Simulation summary

| formula | symmetry | case | functional | result |
|---|---|---|---|---|
| FeSiB (001) surface | C2/m | Si termination above Fe | r2SCAN meta-GGA | outward relaxation of surface Si atoms relative to the slab center -0.04 angstrom |
| ordered Mg0.5Zn0.5S (110) surface | Pmc21 | MgZnS2 termination above MgZnS2 | r2SCAN meta-GGA | outward relaxation of surface S atoms relative to the slab center 0.12 angstrom; outward relaxation of surface Zn atoms relative to the slab center -0.57 angstrom; outward relaxation of surface Mg atoms relative to the slab center -0.37 angstrom |
| Fe3Co | I4/mmm | (100) surface, ending in Fe3Co over Fe3Co | r2SCAN meta-GGA | outward relaxation of surface Co atoms relative to the slab center -0.10 angstrom |
| Sc5WRu6 (100) surface | Cmmm | Sc5WRu6 termination above Sc5WRu6 | r2SCAN meta-GGA | outward relaxation of surface W atoms relative to the slab center -0.24 angstrom; outward relaxation of surface Ru atoms relative to the slab center -0.10 angstrom |
| C8H16CoO12 (001) surface | P-1 | H termination above H and O | r2SCAN+U+rVV10 | outward relaxation of surface H atoms relative to the slab center -0.07 angstrom |
| UAs2 (101) surface | P4/nmm | As termination above As and U | r2SCAN meta-GGA | outward relaxation of surface As atoms relative to the slab center -0.02 angstrom |
| InGaS3 | Cmc21 | (010) surface, ending in S over S and Ga | r2SCAN+rVV10 | outward relaxation of surface S atoms relative to the slab center -0.01 angstrom |
| BiTe2 (010) surface | C2/m | BiTe2 termination above BiTe2 | r2SCAN+rVV10 | outward relaxation of surface Bi atoms relative to the slab center -0.35 angstrom |
| Cu4Mo5O17 | P-1 | (1-10) surface, ending in O over Cu, O and 2 O | r2SCAN meta-GGA | outward relaxation of surface O atoms relative to the slab center 0.29 angstrom |
| Li2TaO3 (105) surface | Immm | Li termination above O | r2SCAN meta-GGA | outward relaxation of surface Li atoms relative to the slab center -0.29 angstrom |
| rock-salt CaS (210) surface | Fm-3m | half a layer of CaS termination above CaS | r2SCAN meta-GGA | outward relaxation of surface Ca atoms relative to the slab center -0.12 angstrom; outward relaxation of surface S atoms relative to the slab center 0.04 angstrom |
| Ca2YIrO6 (10-1) surface | P21/c | O termination above O, O and Ca | r2SCAN meta-GGA | outward relaxation of surface O atoms relative to the slab center -0.28 angstrom |
| monoclinic NaSbS2 (010) surface | - | Na termination above Sb | r2SCAN meta-GGA | outward relaxation of surface Na atoms relative to the slab center -0.27 angstrom |
| Sr6Zn2N | P21/c | (10-2) surface, ending in Sr over Sr and Zn | r2SCAN meta-GGA | outward relaxation of surface Sr atoms relative to the slab center -0.12 angstrom |
| HfCuSiAs (100) surface | P4/nmm | HfCuSiAs termination above HfCuSiAs | r2SCAN meta-GGA | outward relaxation of surface As atoms relative to the slab center 0.24 angstrom; outward relaxation of surface Cu atoms relative to the slab center -0.14 angstrom; outward relaxation of surface Hf atoms relative to the slab center -0.25 angstrom; outward relaxation of surface Si atoms relative to the slab center -0.08 angstrom |
| CaIrIn2Ga2 (100) surface | Pmma | half a layer of Ga termination above In | r2SCAN meta-GGA | outward relaxation of surface Ga atoms relative to the slab center -0.26 angstrom |
| Ti3As (001) surface | P42/n | As (out of TiAs) termination above Ti (out of TiAs) and Ti | r2SCAN meta-GGA | outward relaxation of surface As atoms relative to the slab center 0.01 angstrom |
| CsSbClF3 | I-42m | (101) surface, ending in half a plane of F over half a plane of F and F | r2SCAN meta-GGA | outward relaxation of surface F atoms relative to the slab center -0.15 angstrom |
| rhombohedral Al4C3 | R-3m | (10-11) surface, ending in Al over C, Al and C | r2SCAN meta-GGA | outward relaxation of surface Al atoms relative to the slab center -0.27 angstrom |
| MnSnF6 | R-3 | (0001) surface, ending in half a plane of Mn over 3 F | r2SCAN+U | outward relaxation of surface Mn atoms relative to the slab center -2.23 angstrom |
| cubic Laves phase GdMg2 (100) surface | - | half a layer of Mg termination above Gd | r2SCAN meta-GGA | outward relaxation of surface Mg atoms relative to the slab center -0.12 angstrom |
| Mg4NiPt3 (001) surface | I4/mmm | half a layer of Pt termination above 2 Mg | r2SCAN meta-GGA | outward relaxation of surface Pt atoms relative to the slab center -0.23 angstrom |
| melilite-type Sr2MgGe2O7 (101) surface | - | O (out of GeO) termination above Sr, O, O, Ge (out of GeO) and O | r2SCAN meta-GGA | outward relaxation of surface O atoms relative to the slab center 0.00 angstrom |
| TlFe2Se2 (010) surface | Cmcm | Tl termination above Se | r2SCAN meta-GGA | outward relaxation of surface Tl atoms relative to the slab center -0.45 angstrom |
| YbGa2Al2 (001) surface | I4/mmm | half a layer of Yb termination above Ga | r2SCAN meta-GGA | outward relaxation of surface Yb atoms relative to the slab center -0.24 angstrom |
| Dy2Mo3Si4 (100) surface | P21/c | Si termination above Dy | r2SCAN meta-GGA | outward relaxation of surface Si atoms relative to the slab center -0.03 angstrom |
| BiSeBr | Pnma | (001) surface, ending in Br over Bi | r2SCAN+rVV10 | outward relaxation of surface Br atoms relative to the slab center 0.09 angstrom |
| LaPdSiN (100) surface | P4/nmm | LaPdSiN termination above LaPdSiN | r2SCAN meta-GGA | outward relaxation of surface La atoms relative to the slab center -0.23 angstrom; outward relaxation of surface Pd atoms relative to the slab center -0.04 angstrom; outward relaxation of surface Si atoms relative to the slab center 0.12 angstrom; outward relaxation of surface N atoms relative to the slab center -0.38 angstrom |
| CaAgF3 (001) surface | Pnma | 2 F termination above F | r2SCAN meta-GGA | outward relaxation of surface F atoms relative to the slab center -0.40 angstrom |
| AgPdF5 (001) surface | Immm | F termination above AgPdF3 | r2SCAN meta-GGA | outward relaxation of surface F atoms relative to the slab center -0.06 angstrom |
| CsCl-type CaPd (100) surface | - | half a layer of Pd termination above Ca | r2SCAN meta-GGA | outward relaxation of surface Pd atoms relative to the slab center -0.43 angstrom |
| K2SnBi (110) surface | Pbcm | K termination above K and K | r2SCAN+rVV10 | outward relaxation of surface K atoms relative to the slab center -0.11 angstrom |